Simulation summary

Q: What does DFT-PBEsol give for the (11-20) surface plane of trigonal RbScHgBr<sub>6</sub> (P312) (14.1 Å film)?
A: The valence band maximum below the vacuum level is 6.9 eV.

Q: What does rev-vdW-DF2 give for the RbLi₂YCl₆ (112̄0) surface (R3̄, no. 148) (6.5 Å thick film) (remark: doubtful: it includes the strain energy of another functional's geometry)?
A: The E<sub>surf</sub> is 0.3 J/m2.

Q: What does DFT (r2SCAN) give for the (100) surface plane of tetragonal Y<sub>4</sub>SiAs<sub>2</sub>Se (I-4m2) (8.6 Å film)?
A: The vacuum work function is 3.7 eV.

Q: What does DFT (r2SCAN) give for orthorhombic Y<sub>2</sub>ScAu (Imm2)?
A: The unit cell dimension a is 3.620 Å, the lattice constant b is 5.176 Å, the c is 11.11 Å, the density ρ is 6.699 g/cm^3, the average distance from each atom to its closest neighbor is 2.952 Å and the minimum nearest-neighbour distance is 2.798 Å.

Task: estimate the hybrid DFT (HSE06) result for the (010) surface plane of monoclinic La<sub>2</sub>NSeF (C2/m) (8.1 Å film).
Answer: theoretical electronic band gap 2.6 eV

Q: What does PET-OMat-S (machine-learned potential) give for orthorhombic Ba<sub>2</sub>Cu<sub>2</sub>CoO<sub>2</sub>SeS (Cmmm) (remark: doubtful: it relaxed to a cell whose proportions differ from the given one's by over 8%)?
A: The shear modulus (VRH average) is 36.34 GPa, the modulus of elasticity (Hill average) is 93.31 GPa, the highest Γ-point phonon frequency of the simulation cell is 538.1 cm-1, the formation energy referenced to the I4/mmm phases of Ba<sub>2</sub>Cu<sub>2</sub>CoO<sub>2</sub>S<sub>2</sub> and Ba<sub>2</sub>Cu<sub>2</sub>CoO<sub>2</sub>Se<sub>2</sub> is -0.920 meV per atom, the Poisson's ratio from the Hill-averaged bulk and shear moduli is 0.284 and the speed of sound (longitudinal, polycrystalline) is 4.452 km/s.

Q: What does DFT-PBEsol give for an Au dopant on a Co site (AuCo) (next to 6 Co and 6 Ru) in rhombohedral Ru<sub>2</sub>IrCo<sub>2</sub> (R3m) (25% Au)?
A: The DOS near E<sub>F</sub> (about ±0.4 eV) is 1.257 states/eV per atom, the spin polarization near the Fermi level is -6.67 % and the largest atomic spin magnetic moment is 1.263 Bohr magnetons.

Task: estimate the DFT (r2SCAN) result for a neutral O vacancy (VO) in rhombohedral TlCoB<sub>2</sub>O<sub>6</sub> (R-3) (30-atom cell, from the pure elements).
Answer: ΔE<sub>f</sub> 4.0 eV

Task: estimate the DFT-PBEsol result for the (110) surface plane of orthorhombic Ba<sub>4</sub>P<sub>2</sub>O (Cmce) (9.7 Å film).
Answer: EA 1.5 eV

Q: What does PET-OMat-S (machine-learned potential) give for tetragonal Au<sub>3</sub>AgCu<sub>2</sub> (P4/mmm)?
A: The lowest q = 0 optical phonon frequency ν<sub>opt</sub> (minus sign if imaginary) is 50.50 cm-1.

Task: estimate the WC result for the (10-10) surface of Sc3PdAl3Si2 (P-62m) (17.1 Å film).
Answer: vacuum work function 2.9 eV

Q: What does hybrid DFT (HSE06) give for a (100) thin film of Sc<sub>3</sub>PdO (about 9 Å thick (on the ordered crystal's own axes), with Lu for the outermost Sc)?
A: The DOS near E<sub>F</sub> (about ±0.2 eV) is 0.544 states/eV per atom.

Task: estimate the hybrid DFT (HSE06) result for a neutral Cu vacancy in PtCuTe4 (P2/m) (48-atom cell, from the pure elements) (remark: doubtful: it includes the strain energy of another functional's geometry).
Answer: ΔE<sub>f</sub> 0.7 eV

Task: estimate the BLYP result for CsCl-type RhZn (remark: doubtful: it includes the strain energy of another functional's geometry).
Answer: ΔE<sub>f</sub> -0.3 eV/atom

Task: estimate the DFT-PBEsol result for tetragonal Hf<sub>2</sub>MoPd (P4/mmm).
Answer: ΔE<sub>f</sub> -0.5 eV/atom

Task: estimate the DFT (r2SCAN) result for monoclinic Rb<sub>2</sub>ThSnS<sub>4</sub> (P2/m).
Answer: unit cell dimension a 7.409 Å, lattice constant b 4.247 Å and c 7.951 Å

Q: What does SevenNet-0 (machine-learned potential) give for the (110) surface plane of cubic VRu<sub>2</sub>Zn (Fm-3m) (8.4 Å film)?
A: The E<sub>surf</sub> is 2.1 J/m2.

Task: estimate the DFT (r2SCAN) result for the (001) surface plane of orthorhombic MgScPt (Pnma) (4.1 Å film).
Answer: average distance from each atom to its closest neighbor 2.615 Å, z<sub>max</sub> − z<sub>min</sub> of the slab's atomic positions 2.784 Å and minimum nearest-neighbour distance 2.604 Å

Task: estimate the HSE06+D3 result for trigonal Zr<sub>2</sub>TiSe<sub>6</sub> (P-31m).
Answer: theoretical electronic band gap 0.7 eV

Q: What does MACE-MPA-0 (machine-learned potential) give for hexagonal MnMoP<sub>2</sub> (P6<sub>3</sub>/mmc)?
A: The elastic stiffness constant C<sub>44</sub> is 168.3 GPa, the Poisson's ratio from the Hill-averaged bulk and shear moduli is 0.226, the speed of sound (longitudinal, polycrystalline) is 6.973 km/s, the S-wave velocity of the polycrystalline material is 4.151 km/s and the θ<sub>D</sub>^el is 575.9 K.

Q: What does AM05 give for BaIr2Sn2 (Cmme)?
A: The DOS near E<sub>F</sub> (about ±0.4 eV) is 0.614 states/eV per atom.

Task: estimate the DFT (r2SCAN) result for rhombohedral Ag<sub>5</sub>Al<sub>3</sub> (R3m).
Answer: DOS near E<sub>F</sub> (about ±0.2 eV) 0.264 states/eV per atom

Task: estimate the WC result for orthorhombic Rb<sub>4</sub>KI<sub>5</sub> (Immm).
Answer: theoretical maximum bandgap in the neighbourhood of the Fermi energy 3.878 eV and theoretical E<sub>gap</sub> (HOMO-LUMO) 3.878 eV

Q: What does DFT (r2SCAN) give for the (11-20) surface plane of rhombohedral Mg<sub>2</sub>Cd<sub>3</sub>STe<sub>4</sub> (R3m) (8.9 Å film)?
A: The EA is 3.5 eV.

Task: estimate the optB88-vdW result for a Te dopant on a Ta site (TeTa) in 2H-TaSe<sub>2</sub> (P6<sub>3</sub>/mmc) (1 in 8) (remark: doubtful: the cells may differ in a second way, such as a distortion that only some of them made, so their differences needn't come from the stated change).
Answer: DOS near E<sub>F</sub> (about ±0.4 eV) 0.564 states/eV per atom

Q: What does hybrid DFT (HSE06) give for the (100) surface plane of orthorhombic Ru<sub>2</sub>Ni<sub>3</sub>Al<sub>5</sub> (Cmmm) (8.1 Å film) (remark: doubtful: it includes the strain energy of another functional's geometry)?
A: The E<sub>surf</sub> is 2.2 J/m2.

Task: estimate the HSE06+D3 result for a sheet of PoHgSe2 (C2/m) (4 layers).
Answer: cleaving energy 0.4 J/m2

Q: What does DFT (LDA) give for the (100) surface of Zr4N3 (I4/mmm) (6.8 Å film) (remark: doubtful: it includes the strain energy of another functional's geometry)?
A: The E<sub>surf</sub> is 2.0 J/m2.

Q: What does MVS give for a Pt dopant on a Ti site (PtTi) in CsCl-type TiCo (1 in 16)?
A: The DOS near E<sub>F</sub> (about ±0.4 eV) is 0.663 states/eV per atom, the spin polarization near the Fermi level is 41.35 %, the net μ<sub>spin</sub> per cell is 11.51 Bohr magnetons and the largest atomic spin magnetic moment is 1.395 Bohr magnetons.

Q: What does DFT-PBEsol give for a Bi dopant on a Se site (BiSe) in tetragonal PbSe<sub>2</sub> (I4/mcm) (1 in 16)?
A: The theoretical E<sub>gap</sub> (HOMO-LUMO) is 0.000 eV.

Q: What does SevenNet-0 (machine-learned potential) give for tetragonal HfPd<sub>4</sub>In<sub>3</sub> (I4/mmm) (remark: doubtful: it relaxed to a cell whose proportions differ from the given one's by over 8%; without LO-TO splitting)?
A: The highest-frequency Γ mode without LO–TO splitting is 157 cm-1.

Task: estimate the MACE-MPA-0 (machine-learned potential) result for orthorhombic Sr<sub>2</sub>Cu<sub>3</sub>S<sub>5</sub> (Immm).
Answer: volume 21 Å³/atom